Formula	Case	Method	top-layer Sb Bader charge [e]	Bader atomic charge of Sb in layer 2 [e]	Bader charge of the Sb atom in the fourth atomic layer [e]	q_Bader(Sb), sixth atomic layer [e]
clean InN(10-10) surface	neutral Sb atom on N's site, 1.61 nm² cell	r²SCAN+rVV10	-0.46	-0.50	-0.74	-0.75